Simulation summary

Task: estimate the HSE06+D3(BJ)//r2SCAN+rVV10 result for a 6-atom Nb cluster on β-Si3N4(10-10) with 4.5 NH2 and 4.5 NH per nm² (lowest form found, unreacted with the surface) (remark: the same calculation in r2SCAN+rVV10 missed its lab check; rests on an intact structure that is metastable against reacting with the surface).
Answer: binding energy per atom relative to isolated adatoms (positive = bound) 2.52 eV, average energy per atom needed to remove all atoms of the cluster from the surface to vacuum as free atoms 4.33 eV and splitting energy into 4-atom + 2-atom adsorbed clusters 4.62 eV

Q: What does rev-vdW-DF2 give for the clean InP(110) surface with an adsorbed In_3 cluster (lowest-energy isomer identified, without surface reaction) (remark: the same calculation in r2SCAN+rVV10 missed its lab check; the flat form isn't level)?
A: The binding energy per atom relative to isolated adatoms (positive = bound) is 0.21 eV, the energy required to detach a single atom from the cluster onto the bare surface as an isolated adatom is 0.43 eV and the average energy per atom needed to remove all atoms of the cluster from the surface to vacuum as free atoms is 2.19 eV.

Q: What does r2SCAN+rVV10 give for the clean GaN(10-10) surface with an adsorbed Zn_4 cluster (lowest-energy isomer identified, without surface reaction) (remark: this method missed its lab check)?
A: The binding energy per atom relative to isolated adatoms (positive = bound) is 0.15 eV, the energy required to detach a single atom from the cluster onto the bare surface as an isolated adatom is 0.46 eV, the energy per atom above the bulk-metal reference is 0.34 eV, the average energy per atom needed to remove all atoms of the cluster from the surface to vacuum as free atoms is 1.35 eV and the splitting energy into 2-atom + 2-atom adsorbed clusters is 0.69 eV.

Q: What does r2SCAN+rVV10 give for a 4-atom Zn cluster on TiN(111), with a full layer of F in the places of the next N (lowest form found, unreacted with the surface) (remark: this method missed its lab check; an idealized termination)?
A: The binding energy per atom relative to isolated adatoms (positive = bound) is 0.34 eV, the energy required to detach a single atom from the cluster onto the bare surface as an isolated adatom is 0.82 eV, the energy per atom above the bulk-metal reference is 1.23 eV, the average energy per atom needed to remove all atoms of the cluster from the surface to vacuum as free atoms is 0.45 eV and the splitting energy into 2-atom + 2-atom adsorbed clusters is 1.15 eV.

Q: What does GGA-PBEsol give for Nb_2 on ML 1T-HfS2 (lowest-energy isomer identified, without surface reaction) (remark: the same calculation in r2SCAN+rVV10 missed its lab check)?
A: The binding energy per atom relative to isolated adatoms (positive = bound) is -0.07 eV, the energy required to detach a single atom from the cluster onto the bare surface as an isolated adatom is -0.13 eV and the energy per atom above the bulk-metal reference is 1.98 eV.

Task: estimate the RPBE result for a 5-atom Sn cluster on bare RuO2(110) (lowest form found, unreacted with the surface) (remark: the same calculation in r2SCAN+rVV10 missed its lab check; the slab's magnetism may be an artefact).
Answer: binding energy per atom relative to isolated adatoms (positive = bound) -0.23 eV, energy required to detach a single atom from the cluster onto the bare surface as an isolated adatom -0.21 eV and average energy per atom needed to remove all atoms of the cluster from the surface to vacuum as free atoms 3.05 eV

Task: estimate the r2SCAN+rVV10 result for a 5-atom Sb cluster on Ir(111) (lowest form found, unreacted with the surface) (remark: this method missed its lab check; the program warned about an electronic state).
Answer: binding energy per atom relative to isolated adatoms (positive = bound) -0.16 eV, energy required to detach a single atom from the cluster onto the bare surface as an isolated adatom -0.27 eV, average energy per atom needed to remove all atoms of the cluster from the surface to vacuum as free atoms 4.65 eV and splitting energy into 3-atom + 2-atom adsorbed clusters -0.48 eV

Q: What does HSE06+D3(BJ)//r2SCAN+rVV10 give for 6-atom Mg cluster on the clean buckled-dimer Si(100)-p(2×2) surface (lowest-energy isomer identified, without surface reaction) (remark: the same calculation in r2SCAN+rVV10 missed its lab check; may include a change of the surface itself; the program warned about an electronic state)?
A: The binding energy per atom relative to isolated adatoms (positive = bound) is 0.06 eV.

Task: estimate the rev-vdW-DF2 result for silver cluster (n = 3) on a monolayer MoSe2 support (lowest-energy isomer identified, without surface reaction) (remark: the same calculation in r2SCAN+rVV10 missed its lab check; the program warned about an electronic state).
Answer: binding energy per atom relative to isolated adatoms (positive = bound) 0.67 eV, energy required to detach a single atom from the cluster onto the bare surface as an isolated adatom 0.94 eV, energy per atom above the bulk-metal reference 1.40 eV and average energy per atom needed to remove all atoms of the cluster from the surface to vacuum as free atoms 1.36 eV

Q: What does rev-vdW-DF2 give for nickel cluster (n = 2) on a monolayer MoTe2 support (lowest-energy isomer identified, without surface reaction) (remark: the same calculation in r2SCAN+rVV10 missed its lab check; an atom lies within the surface; rests on an intact structure that is metastable against reacting with the surface)?
A: The binding energy per atom relative to isolated adatoms (positive = bound) is -0.37 eV, the energy required to detach a single atom from the cluster onto the bare surface as an isolated adatom is -0.74 eV and the energy per atom above the bulk-metal reference is 1.23 eV.

Q: What does r2SCAN+rVV10 give for Mg ad-cluster of 5 atoms on Al(111) (lowest-energy isomer identified, without surface reaction) (remark: this method missed its lab check)?
A: The binding energy per atom relative to isolated adatoms (positive = bound) is 0.33 eV, the energy required to detach a single atom from the cluster onto the bare surface as an isolated adatom is 0.43 eV, the energy per atom above the bulk-metal reference is 0.26 eV, the average energy per atom needed to remove all atoms of the cluster from the surface to vacuum as free atoms is 1.56 eV and the splitting energy into 3-atom + 2-atom adsorbed clusters is 0.61 eV.

Task: estimate the r2SCAN+rVV10 result for a 2-atom Nb cluster on bare α-Al2O3(0001) (lowest form found, unreacted with the surface) (remark: this method missed its lab check).
Answer: binding energy per atom relative to isolated adatoms (positive = bound) 0.72 eV, energy required to detach a single atom from the cluster onto the bare surface as an isolated adatom 1.44 eV, energy per atom above the bulk-metal reference 2.86 eV and average energy per atom needed to remove all atoms of the cluster from the surface to vacuum as free atoms 3.90 eV